amorphous InGaZnO4, Zn atom (with a share of the trapped electrons; neighbours O at 2.10, 2.12, 2.15 and 2.20 Å; nearest metal In at 2.86 Å; 2.15 Å from the defect) at an O vacancy holding one H (charge -1; as H on metal; the missing O was bonded to 1 In, 1 Ga and 1 Zn; nearest metals In at 1.9 Å, Ga at 2.1 Å, Zn at 2.1 Å, Ga at 2.8 Å and Ga at 3.2 Å)
functional: HSE06 on r2SCAN geometries
remark: such values missed their lab check; a learned potential made the glass; it may ionize in a larger cell; metals trap two of the electrons, and in HSE06 such forms are almost never as stable as charge +1
quadrupole coupling C_Q of ⁶⁷Zn: 12.2 MHz
field-gradient asymmetry η: 0.25